Simulation summary

* SrH2S2 (P-3m1), neutral S vacancy, 45-atom cell, from the pure elements: r²SCAN+rVV10 E_f 2.4 eV
* Ca2CrNbO6 (P21/c), (010) surface, 8.2 Å film: DFT (PBEsol) (remark: not the ground state) EA 3.8 eV
* orthorhombic CaIn₂Te₄ (Cccm), bismuth substituting for tellurium (site 2 of 2), 1 out of 16: DD-r²SCANH calculated largest eigenvalue gap in the neighborhood of the Fermi level 1.037 eV, calculated HOMO-LUMO energy gap ΔE_HL 1.037 eV, total magnetization of the cell 1 Bohr magnetons, maximum site-projected spin moment 0.371 Bohr magnetons
* cubic SrCa₃Pt (Pm3̄m), neutral antisite strontium on the calcium sublattice, supercell of 40 atoms: r2SCAN meta-GGA mean outward NN displacement Δr around the defect 0.078 angstrom, largest atomic shift in the host crystal 0.078 angstrom
* tetragonal La₃GaO (P4/mmm): HSE06 hybrid DFT D(E) averaged from about 0.4 eV below to about 0.4 eV above E_F 0.719 states/eV per atom
* tetragonal Ti₃Se₂ (I4/mmm): r²SCAN+D3(BJ) V/N 18 Å3/atom
* monoclinic TiGeN₂O (010) surface (Cc), film 6.0 angstroms in thickness: DFT (PBEsol) valence band maximum below the vacuum level 5.4 eV
* orthorhombic Al₂NP (Pmn2₁), neutral nitrogen-site vacancy, supercell of 32 atoms: r2SCAN meta-GGA mean outward NN displacement Δr around the defect 0.057 angstrom, largest atomic shift in the host crystal 0.345 angstrom